First-principles data

SrMg9Y2 [C2/m], Pb substituting for Mg (site 2 of 3), 1 in 27; MACE-MPA-0 (machine-learned potential); substitutional energy -0.7 eV
AlIrMn$_{2}$ (110) [F$\bar{4}$3m], 8.3 Å thick; HSE06; magnetization M 2.1 μB/atom
BaHSI [P6$_{3}$mc], neutral vacant S site (Va$_\text{S}$), 32-atom host supercell; HSE06; calculated max. energy gap near E$_{F}$ 4.475 eV; calculated E$_{LUMO}$ − E$_{HOMO}$ 4.475 eV
Ni$_{2}$BaP$_{3}$ [P2$_{1}$/c]; PBEsol; cell volume per atom 19 Å³ per atom
Fr$_{2}$GeP$_{2}$ [Ibam]; SCAN; enthalpy of formation -0.4 eV per atom
YRhPO [P4/nmm]; HSE06 (remark: doubtful: it includes the strain energy of another functional's geometry); enthalpy of formation -2.3 eV per atom
Ga$_{2}$CuPtCa (100) [I$\bar{4}$m2], 6.2 Å thick; PET-OMAD-S (machine-learned potential); surface energy per unit area 1.0 J/m^2
Zn$_{4}$CoHf$_{5}$ (110) [P4/mmm], 6.8 Å thick; SevenNet-l3i5 (machine-learned potential); surface energy per unit area 1.3 J/m^2
MoV$_{3}$ (010) [Cmcm], 8.4 Å thick; r2SCAN; WF 4.7 eV
TaLa$_{2}$KO$_{6}$ [C2/m], substitutional F impurity at the O site (F$_\text{O}$) (site 1 of 4), substituted fraction x = 1/24; r2SCAN; substitutional energy 0.3 eV
Nb$_{4}$Ba$_{5}$O$_{15}$ [P$\bar{3}$m1], substitutional Ta impurity at the Nb site (Ta$_\text{Nb}$) (3-fold site), substituted fraction x = 1/4; r2SCAN; unit-cell edge length a 5.808 Å; c 11.83 Å; avg. dopant–NN distance (3 neighbors) 1.859 Å; change in average atomic volume 0.092 %
NbZr$_{3}$HfN$_{5}$ [I4mm]; HISS (remark: doubtful); density of states N(E) averaged over approximately E$_{F}$ ± 0.4 eV 0.282 states/eV per atom
Ir$_{2}$O$_{2}$F$_{3}$, film, in (001) orientation,, thickness ≈ 11 Å, indices referred to the ordered cell, Br substituted for the outermost F; HSE06 (remark: doubtful); calculated bandgap 0.8 eV
Hf$_{3}$Sc$_{2}$YN$_{6}$ [C2/m], neutral vacant Sc site (Va$_\text{Sc}$), pure-element reservoirs, 36-atom supercell; HSE06 (remark: doubtful: it includes the strain energy of another functional's geometry); formation energy E$_{f}$ 3.4 eV
Ti2Fe [I4/mmm]; EAM (force field) (remark: doubtful: it relaxed to a cell whose proportions differ from the given one's by over 8%); softest optical mode frequency at q = 0 (negative if unstable) 212.6 1/cm
Au$_{3}$PtY$_{4}$ [Pmm2], substitutional Zn impurity at the Au site (Zn$_\text{Au}$) (site 1 of 3), substituted fraction x = 1/12; PET-MAD-S 1.6 (machine-learned potential); substitutional energy 1.0 eV